Formula, Space group, Method, Remark, Pugh's ratio B/G, Longitudinal sound velocity [km/s], Transverse acoustic velocity [km/s], Average elastic wave velocity vm [km/s], Debye temperature [K], Glass limit of κ_lat [W/mK]
HfFeSi, Pnma, r²SCAN, "metallic, and in good metals electrons carry most of the heat", 1.59, 5.59, 3.27, 3.63, 439, 1.1